DFT results

A sheet of InRhBr6 [C2] (1 layer) was studied in rev-vdW-DF2, where its hole eff. mass (directional harmonic avg.) equals 5.159 m_e.

Within r²SCAN+D3(BJ)-ATM, Al2NP [No. 26] is found to have a hole eff. mass (directional harmonic avg.) of 0.446 m_e.

Within HSE06 hybrid DFT, In2Al3P3Sb2 [R3m] (remark: doubtful: the gap is so narrow that the bands may be inverted) is found to have a hole eff. mass (directional harmonic avg.) of 0.210 m_e.

Within r²SCAN+rVV10, Fr2Ni3Te4 [No. 69] is found to have a hole eff. mass (directional harmonic avg.) of 0.811 m_e.

Within rVV10, a free-standing 2D crystal of C2F6MgO6S2 [No. 148] (2 layers thick) (remark: doubtful) is found to have a hole eff. mass (directional harmonic avg.) of 5.364 m_e.

Within r²SCAN+D3(BJ), a free-standing 2D crystal of BiTe2 [No. 12] (3 layers thick) is found to have a hole eff. mass (directional harmonic avg.) of 0.153 m_e.

CaO5Se2 [No. 15] was studied in DFT (PBEsol), where its hole eff. mass (directional harmonic avg.) equals 2.982 m_e.

Within LMBJ, AlB2AsPSb [Cm] is found to have a hole eff. mass (directional harmonic avg.) of 0.312 m_e.

CaGeO4Pb [No. 43] was studied in optB86b-vdW, where its hole eff. mass (directional harmonic avg.) equals 1.465 m_e.

Within DFT (PBEsol), P2SiZn [No. 43] is found to have a hole eff. mass (directional harmonic avg.) of 0.269 m_e. Experiment gives P2SiZn (I-42d) a hole mass of 0.4 m_e (300 K, Hall effect).

Within MS-PBEl, BiO5RbSr2 [No. 71] (remark: doubtful) is found to have a hole eff. mass (directional harmonic avg.) of 2.762 m_e.

Within rev-vdW-DF2, a free-standing 2D crystal of I6InLu [No. 5] (1-layer) is found to have a hole eff. mass (directional harmonic avg.) of 0.568 m_e.